Task: estimate the PET-OMat-S (machine-learned potential) result for Hf2Mn3Fe(10-10) [P6_3/mmc] (8.3-Å-thick slab).
Answer: γ_surf 2.31 J/m²

Task: estimate the r²SCAN result for the (010) surface of Sr2GeO4 (strontium orthogermanate) [Fddd] (5.2-Å-thick slab).
Answer: γ_surf 0.66 J/m²

Task: estimate the mBEEF result for La6CSb2(111) [Fm-3m] (17.3-Å-thick slab) (remark: doubtful: it includes the strain energy of another functional's geometry).
Answer: γ_surf 0.54 J/m²

Task: estimate the r2SCAN+SOC result for MgLaAgIn(110) [F-43m] (5.1-Å-thick slab).
Answer: γ_surf 0.83 J/m²

Q: What does HSE give for Ca2CdSbBi(100) [Cmc2_1] (9.3-Å-thick slab) (remark: doubtful: it includes the strain energy of another functional's geometry)?
A: The γ_surf is 0.76 J/m².

Q: What does r²SCAN give for IrPtGe2(010) [P2_1/m] (3.7-Å-thick slab)?
A: The γ_surf is 1.11 J/m².

Task: estimate the DFT-LDA result for the (11-20) surface of Ta2NbVN4 [P-6m2] (7.2 Å film) (remark: doubtful: it includes the strain energy of another functional's geometry).
Answer: γ_surf 3.61 J/m²

Task: estimate the HSE result for the (010) surface of HfRh6Al5 [Cmmm] (18.9 Å film) (remark: doubtful: it includes the strain energy of another functional's geometry).
Answer: γ_surf 1.90 J/m²

Task: estimate the r2SCAN+SOC result for TaNbWRu(110) [F-43m] (9.0-Å-thick slab) (remark: doubtful: it includes the strain energy of another functional's geometry).
Answer: γ_surf 2.97 J/m²

Q: What does SevenNet-0 (machine-learned potential) give for L10 AuCu(101) [P4/mmm] (6.6-Å-thick slab)?
A: The γ_surf is 0.95 J/m².

Q: What does HSE give for Co2Pt3(110) [I4/mmm] (3.8-Å-thick slab) (remark: doubtful: it includes the strain energy of another functional's geometry)?
A: The γ_surf is 2.09 J/m².

Task: estimate the LDA+U result for TiVO4(010) [Imm2] (5.6-Å-thick slab) (remark: doubtful: it includes the strain energy of another functional's geometry).
Answer: γ_surf 0.87 J/m²

Task: estimate the MACE-MPA-0 (machine-learned potential) result for the (100) surface of La2Ni2In [P4/mbm] (3.8 Å film).
Answer: γ_surf 0.85 J/m²

Q: What does mBEEF give for LaTi2Ga4(101) [I4/mmm] (12.7-Å-thick slab) (remark: doubtful: it includes the strain energy of another functional's geometry)?
A: The γ_surf is 1.28 J/m².

Task: estimate the GGA-PBEsol result for the (001) surface of Ag2SO3 (silver sulfite) [P2_1/c] (14.1-Å-thick slab).
Answer: γ_surf 0.29 J/m²

Task: estimate the HISS result for BaPd2Au(11-20) [R-3m] (6.9-Å-thick slab) (remark: doubtful: it includes the strain energy of another functional's geometry).
Answer: γ_surf 0.81 J/m²

Task: estimate the DFT-LDA result for Pb5Se2Te3(100) [Immm] (4.4-Å-thick slab) (remark: doubtful: it includes the strain energy of another functional's geometry).
Answer: γ_surf 0.33 J/m²

Task: estimate the BLYP result for La2IrPd(110) [P4/mmm] (10.1-Å-thick slab) (remark: doubtful: it includes the strain energy of another functional's geometry).
Answer: γ_surf 0.65 J/m²

Task: estimate the vdW-DF-cx result for CaNbBi2O8(010) [Cmmm] (10.7-Å-thick slab) (remark: doubtful: it includes the strain energy of another functional's geometry).
Answer: γ_surf 0.71 J/m²

Q: What does HSEsol give for WPd12(001) [Im-3] (7.3-Å-thick slab) (remark: doubtful: it includes the strain energy of another functional's geometry)?
A: The γ_surf is 1.86 J/m².

Q: What does PET-MAD-S 1.6 (machine-learned potential) give for the (0001) surface of Au2Ga2Sn [P63/mmc] (12.8 Å film)?
A: The γ_surf is 0.76 J/m².

Task: estimate the r²SCAN result for SrFeO2Cl(010) [C2/m] (7.8-Å-thick slab) (remark: not the ground state).
Answer: γ_surf 0.60 J/m²

Q: What does r²SCAN give for HfNb2MoC4(010) [C2/m] (7.9-Å-thick slab)?
A: The γ_surf is 3.13 J/m².

Task: estimate the vdW-DF3-opt1 result for Hf2ZnC(001) [Cmcm] (4.5-Å-thick slab) (remark: doubtful: it includes the strain energy of another functional's geometry).
Answer: γ_surf 1.95 J/m²